{"formula": "Mo₆Ta₂Ti", "sg": "No. 162", "xc": "DFT-r2SCAN", "maximum ρλ over the transport axes [×10⁻¹⁶ Ω m²]": 9.21}
{"formula": "Pt₄Sr₂SbAs₃", "sg": "No. 115", "xc": "DFT-r2SCAN", "maximum ρλ over the transport axes [×10⁻¹⁶ Ω m²]": 39.3}
{"formula": "NiV₃Ti₂", "sg": "No. 166", "xc": "DFT-r2SCAN", "maximum ρλ over the transport axes [×10⁻¹⁶ Ω m²]": 17.5}
{"formula": "CeRh2Si2", "sg": "I4/mmm", "xc": "DFT-r2SCAN", "maximum ρλ over the transport axes [×10⁻¹⁶ Ω m²]": 26.5}
{"formula": "Pt₂RhY", "sg": "No. 123", "xc": "DFT-r2SCAN", "maximum ρλ over the transport axes [×10⁻¹⁶ Ω m²]": 8.15}
{"formula": "In₂Zn₄La₃", "sg": "No. 12", "xc": "DFT-r2SCAN", "maximum ρλ over the transport axes [×10⁻¹⁶ Ω m²]": 33.1, "spin polarization of the current [%]": 13}
{"formula": "Fe₆Ge₂C", "sg": "No. 123", "xc": "DFT-r2SCAN", "maximum ρλ over the transport axes [×10⁻¹⁶ Ω m²]": 35.1, "spin polarization of the current [%]": 11}
{"formula": "Al₄ZnAg₃", "sg": "No. 71", "xc": "DFT-r2SCAN", "maximum ρλ over the transport axes [×10⁻¹⁶ Ω m²]": 15.0}
{"formula": "Bi₂Rh", "sg": "No. 2", "xc": "r2SCAN+rVV10", "maximum ρλ over the transport axes [×10⁻¹⁶ Ω m²]": 86.8}
{"formula": "Y3W2N6", "sg": "I4/mmm", "xc": "DFT-r2SCAN", "maximum ρλ over the transport axes [×10⁻¹⁶ Ω m²]": 91.8}
{"formula": "La2Pd4Ge3As", "sg": "P4mm", "xc": "DFT-r2SCAN", "maximum ρλ over the transport axes [×10⁻¹⁶ Ω m²]": 17.2}
{"formula": "La5Ge3P", "sg": "P63/mcm", "xc": "DFT-r2SCAN", "maximum ρλ over the transport axes [×10⁻¹⁶ Ω m²]": 832}
{"formula": "Cu₂Pd₅La₄", "sg": "No. 10", "xc": "DFT-r2SCAN", "maximum ρλ over the transport axes [×10⁻¹⁶ Ω m²]": 27.1}
{"formula": "Bi₂Sn₂La", "sg": "No. 63", "xc": "r2SCAN+rVV10", "maximum ρλ over the transport axes [×10⁻¹⁶ Ω m²]": 21.3}
{"formula": "Ga₂PdNiCa", "sg": "No. 119", "xc": "DFT-r2SCAN", "maximum ρλ over the transport axes [×10⁻¹⁶ Ω m²]": 13.9}
{"formula": "Ba8RhPd2Ag", "sg": "P2/m", "xc": "DFT-r2SCAN", "maximum ρλ over the transport axes [×10⁻¹⁶ Ω m²]": 117}
{"formula": "Al₆Fe", "sg": "No. 63", "xc": "DFT-r2SCAN", "maximum ρλ over the transport axes [×10⁻¹⁶ Ω m²]": 58.8}
{"formula": "Mg3NiGa3", "sg": "C2/m", "xc": "DFT-r2SCAN", "maximum ρλ over the transport axes [×10⁻¹⁶ Ω m²]": 19.6}
{"formula": "Au₇Pd₅Sr", "sg": "No. 44", "xc": "DFT-r2SCAN", "maximum ρλ over the transport axes [×10⁻¹⁶ Ω m²]": 20.9}
{"formula": "Ca5YZn6", "sg": "Cmmm", "xc": "DFT-r2SCAN", "maximum ρλ over the transport axes [×10⁻¹⁶ Ω m²]": 14.9}
{"formula": "InRhMg₆", "sg": "No. 166", "xc": "DFT-r2SCAN", "maximum ρλ over the transport axes [×10⁻¹⁶ Ω m²]": 16.5}
{"formula": "Sc2SiSe", "sg": "R-3m", "xc": "DFT-r2SCAN", "maximum ρλ over the transport axes [×10⁻¹⁶ Ω m²]": 50.6}
{"formula": "Ga₂PtRh₃", "sg": "No. 26", "xc": "DFT-r2SCAN", "maximum ρλ over the transport axes [×10⁻¹⁶ Ω m²]": 22.1}
{"formula": "PtCo₄", "sg": "No. 74", "xc": "DFT-r2SCAN", "maximum ρλ over the transport axes [×10⁻¹⁶ Ω m²]": 15.7, "spin polarization of the current [%]": 72}
{"formula": "Ti5SbP2", "sg": "I4/mcm", "xc": "DFT-r2SCAN", "maximum ρλ over the transport axes [×10⁻¹⁶ Ω m²]": 38.2}
{"formula": "Zn₅Cu", "sg": "No. 38", "xc": "DFT-r2SCAN", "maximum ρλ over the transport axes [×10⁻¹⁶ Ω m²]": 10.9}
{"formula": "Mo₂WTa₂Ti₄", "sg": "No. 2", "xc": "DFT-r2SCAN", "maximum ρλ over the transport axes [×10⁻¹⁶ Ω m²]": 13.8}
{"formula": "Mg2InGa", "sg": "P4/mmm", "xc": "DFT-r2SCAN", "maximum ρλ over the transport axes [×10⁻¹⁶ Ω m²]": 8.77}
{"formula": "MnLa₂Ge₄", "sg": "No. 38", "xc": "DFT-r2SCAN", "maximum ρλ over the transport axes [×10⁻¹⁶ Ω m²]": 64.4}
{"formula": "Zn₃RhHf₄", "sg": "No. 123", "xc": "DFT-r2SCAN", "maximum ρλ over the transport axes [×10⁻¹⁶ Ω m²]": 28.9}
{"formula": "Au₂Pd₃Ba₈", "sg": "No. 65", "xc": "DFT-r2SCAN", "maximum ρλ over the transport axes [×10⁻¹⁶ Ω m²]": 37.6}
{"formula": "SnInNb₆", "sg": "No. 38", "xc": "DFT-r2SCAN", "maximum ρλ over the transport axes [×10⁻¹⁶ Ω m²]": 27.4}